First-principles data

r2SCAN meta-GGA run on h-BN-type zinc oxide (P6₃/mmc) finished: incompressibility = 155 GPa [experiment: ZnO (zincite, P63mc): bulk modulus = 142.6 GPa (single crystal, 298 K, adiabatic, constant electric field)]
DFT-LDA run on Zr5In12Sn3 (I4/m) finished: incompressibility = 96 GPa
r2SCAN meta-GGA run on BaAc3Cu2N4 (Amm2) finished: incompressibility = 93 GPa
r2SCAN meta-GGA run on MgCo8CdB8 (P2/c) finished: incompressibility = 185 GPa